Simulation summary

compound  case  theory  remark  activation energy E_a referenced to the adsorbed state [eV]  apparent barrier (transition state vs. separated reactants) [eV]
ruthenium (0001) surface with an ordered (2×2) oxygen adlayer in hcp hollows at 1/4 monolayer coverage  reaction aniline → C6H6N* + H* (by C-H scission, on the surface's metal atoms), 1.01 nm² surface unit cell  optB88-vdW//r2SCAN+rVV10  r2SCAN+rVV10 missed its lab check on barriers  1.22  -0.43